Compound	Symmetry	Method	Remark	Highest zone-center phonon frequency [cm⁻¹]
cubic AlCuNi	No. 216	EAM (force field)	without LO-TO splitting	260